First-principles data

We ran r2SCAN+rVV10 on the (210) surface plane of Po in No. 221 and found that its vacuum work function is 4.49 eV.

When the (103) surface plane of Pd$_2$Zr in No. 139 is calculated with r²SCAN, the vacuum work function is 4.05 eV.

We ran r²SCAN on the (100) surface plane of Pd$_2$BaSi in No. 59 and found that its vacuum work function is 2.86 eV.

We ran GGA-PBE on the (111) surface of LaIr2B2 in Fddd and found that its vacuum work function is 2.71 eV.

We ran r²SCAN on the (110) surface plane of half-Heusler PtMgSb in No. 216 and found that its vacuum work function is 4.41 eV.

We ran GGA-PBE on the (10$\bar{1}$1) surface plane of Cu$_2$Ba in No. 191 and found that its vacuum work function is 2.70 eV.

When the (210) surface of OsAl in Pm-3m is calculated with r²SCAN, the vacuum work function is 4.56 eV.

We ran r2SCAN+rVV10 on the (110) surface plane of Au$_2$Hf in No. 139 and found that its vacuum work function is 4.56 eV.

We ran GGA-PBE on the (021) surface plane of La$_2$Li$_2$Ge$_3$ in No. 63 and found that its vacuum work function is 3.03 eV.

We ran r2SCAN+rVV10 on the (111) surface plane of VZrSb in No. 129 and found that its vacuum work function is 4.25 eV.

We ran r²SCAN on the (001) surface plane of Pd$_2$RbAs$_2$ in No. 139 and found that its vacuum work function is 1.09 eV.

We ran GGA-PBE on the (001) surface of CsLa6Bi3 in I4/mmm and found that its vacuum work function is 1.86 eV.

When the (001) surface plane of BiAlPd$_2$K in No. 139 is calculated with r2SCAN+rVV10, the vacuum work function is 1.89 eV.

We ran r²SCAN on the (001) surface plane of tetragonal Ni$_2$BaAs$_2$ (non-spin-polarized) and found that its vacuum work function is 1.19 eV.

We ran r²SCAN on the (103) surface plane of Au$_2$Mg in No. 139 and found that its vacuum work function is 4.39 eV.

We ran GGA-PBE on the (111) surface plane of GaPt$_2$Li in No. 225 and found that its vacuum work function is 3.47 eV.

We ran r²SCAN on the (0001) surface plane of PdSmP in No. 194 and found that its vacuum work function is 2.51 eV.

When the (110) surface plane of Au$_2$Pd$_2$Mg$_3$ in No. 139 is calculated with r²SCAN, the vacuum work function is 4.22 eV.

When the (10$\bar{1}$0) surface plane of Nb$_6$HfMg$_2$O$_{11}$ in No. 164 is calculated with r²SCAN, the vacuum work function is 3.48 eV.

We ran r²SCAN on the (001) surface plane of RhPrGe in No. 129 and found that its vacuum work function is 2.40 eV.

We ran GGA-PBE on the (110) surface plane of B2 TcV and found that its vacuum work function is 4.65 eV.

When the (201) surface plane of Pt$_2$AcSi$_2$ in No. 129 is calculated with r²SCAN, the vacuum work function is 4.03 eV.

We ran r²SCAN on the (0001) surface plane of Au$_2$Nb in No. 191 and found that its vacuum work function is 4.42 eV.

We ran r2SCAN+rVV10 on the (130) surface plane of La$_8$Ca$_3$N$_9$H$_2$ in No. 2 and found that its vacuum work function is 2.20 eV.

We ran r2SCAN+rVV10 on the (211) surface plane of antiperovskite PbLa$_3$C and found that its vacuum work function is 2.59 eV.

When the (211) surface plane of AcTe in No. 221 is calculated with GGA-PBE, the vacuum work function is 2.64 eV.

We ran r2SCAN+rVV10 on the (211) surface plane of BiBa$_3$O in No. 221 and found that its vacuum work function is 2.40 eV.

We ran r²SCAN on the (110) surface plane of B2 GaRu and found that its vacuum work function is 4.73 eV.

When the (111) surface plane of CsCl-type PdMg in No. 221 is calculated with r²SCAN, the vacuum work function is 4.02 eV.

We ran r2SCAN+rVV10 on the (001) surface plane of AuHf$_2$ in No. 139 and found that its vacuum work function is 4.58 eV.

We ran r2SCAN+rVV10 on the (211) surface plane of CsCl-type PdZr and found that its vacuum work function is 3.77 eV.

When the (11-20) surface of YSi2 in P6/mmm is calculated with GGA-PBE, the vacuum work function is 3.77 eV. When YSi2 (phase not stated) is measured, the work function is 3.48 eV (thermionic emission).